Simulation summary

N₂H₄ adsorbed on F-precovered Ir(211) with 12.8 F atoms per nm², surface cell area 1.09 nm² by rev-vdW-DF2 (remark: the layer rearranges into a higher form than its reference, and a lower one may exist) → minimum adsorbate–surface N–Ir distance 2.15 angstrom, longest intra-adsorbate N-H bond length 1.04 angstrom, N–N bond length in the adsorbate 1.47 angstrom